Simulation summary

BEEF-vdW run on VFeSb in P63/mmc, (11-20) surface, 8.7 Å film (remark: doubtful) finished: density of states within about 0.2 eV of the Fermi energy = 0.965 states/eV per atom, near-EF spin polarization = 17.11 %, largest on-site spin moment = 2.137 μB
DFT (LDA) run on (112̄0) TiAuAl surface in P6₃/mmc, no. 194, 6.6 Å thick finished: density of states within about 0.2 eV of the Fermi energy = 1.023 states/eV per atom
DFT-r2SCAN run on (001) YAl surface in Cmcm, no. 63, 4.4 Å thick finished: density of states within about 0.2 eV of the Fermi energy = 1.202 states/eV per atom
DFT-HSE06 run on Sc2Si3 in Fdd2 finished: density of states within about 0.2 eV of the Fermi energy = 0.303 states/eV per atom
DFT-PBEsol run on (101̄0) Ca₃MnGa₃Ge₂ surface in P6̄2m, no. 189, 18.1 Å thick finished: density of states within about 0.2 eV of the Fermi energy = 0.474 states/eV per atom, near-EF spin polarization = -27.43 %, largest on-site spin moment = 3.330 μB
DFT-r2SCAN run on Sc3S2 in R-3m, (11-20) surface, 7.1 Å film finished: density of states within about 0.2 eV of the Fermi energy = 0.844 states/eV per atom
DFT-HSE06 run on (001) HfZr₄C₄N surface in I4/mmm, no. 139, 11.6 Å thick finished: density of states within about 0.2 eV of the Fermi energy = 0.142 states/eV per atom
DFT-HSE06 run on (110) Ti₃FeRh₂ surface in P4/mmm, no. 123, 8.2 Å thick finished: density of states within about 0.2 eV of the Fermi energy = 0.571 states/eV per atom
DFT-HSE06 run on NiAs-type CoS in P63/mmc, (10-10) surface, 11.4 Å film finished: density of states within about 0.2 eV of the Fermi energy = 0.224 states/eV per atom
DFT-PBEsol run on (101̄0) Nb₂Co₃Al surface in P6₃/mmc, no. 194, 8.4 Å thick finished: density of states within about 0.2 eV of the Fermi energy = 1.278 states/eV per atom
DFT-PBEsol run on (010) Zr₆C₂O surface in Pnnm, no. 58, 5.6 Å thick finished: density of states within about 0.2 eV of the Fermi energy = 1.060 states/eV per atom
DFT (LDA) run on (100) SrAu₂Zn₂ surface in P4/nmm, no. 129, 9.0 Å thick (remark: doubtful: the k-mesh, or the interpolation on it, may be too coarse) finished: density of states within about 0.2 eV of the Fermi energy = 0.424 states/eV per atom
r2SCAN+SOC run on (101̄0) Sc₃RuRh₂Ga₃ surface in P6̄2m, no. 189, 6.3 Å thick finished: density of states within about 0.2 eV of the Fermi energy = 0.604 states/eV per atom
DFT-r2SCAN run on (112̄0) Co₂Cu₅ surface in R3̄m, no. 166, 5.0 Å thick finished: density of states within about 0.2 eV of the Fermi energy = 0.450 states/eV per atom, largest on-site spin moment = 2.098 μB
DFT-PBEsol run on BiMnSe3 in P21/m finished: density of states within about 0.2 eV of the Fermi energy = 0.566 states/eV per atom, near-EF spin polarization = -6.51 %, largest on-site spin moment = 2.929 μB
DFT (LDA) run on CoPt₂Ni₃ in Cm, no. 8 finished: density of states within about 0.2 eV of the Fermi energy = 1.385 states/eV per atom, near-EF spin polarization = -69.02 %, largest on-site spin moment = 1.822 μB
r2SCAN+rVV10 run on (001) Pd₂AsSe surface in P2₁/c, no. 14, 5.7 Å thick (remark: doubtful: the average over energy may be far from the value at the Fermi level itself, and can even change the other way) finished: density of states within about 0.2 eV of the Fermi energy = 0.520 states/eV per atom
r2SCAN+SOC run on (110) TiMoC surface in I4₁md, no. 109, 7.5 Å thick finished: density of states within about 0.2 eV of the Fermi energy = 0.579 states/eV per atom
TM run on (110) NbPdSi surface in Pnma, no. 62, 9.7 Å thick finished: density of states within about 0.2 eV of the Fermi energy = 0.660 states/eV per atom
DFT-PBEsol run on (101̄1) hcp Ru surface, 6.1 Å thick finished: density of states within about 0.2 eV of the Fermi energy = 1.448 states/eV per atom
HSE12 run on (010) Hf₂Co₂Zn surface in Immm, no. 71, 10.3 Å thick finished: density of states within about 0.2 eV of the Fermi energy = 0.357 states/eV per atom
DFT-HSE06 run on (0001) Mg₂PtAl surface in P6₃/mmc, no. 194, 12.9 Å thick finished: density of states within about 0.2 eV of the Fermi energy = 0.244 states/eV per atom
DFT-PBEsol run on MnFe₅Co₂ in Cmm2, no. 35 finished: density of states within about 0.2 eV of the Fermi energy = 1.143 states/eV per atom, near-EF spin polarization = -7.76 %, largest on-site spin moment = 2.434 μB
DFT-PBEsol run on (100) CaPtZnAl₂ surface in I4mm, no. 107, 6.2 Å thick finished: density of states within about 0.2 eV of the Fermi energy = 0.531 states/eV per atom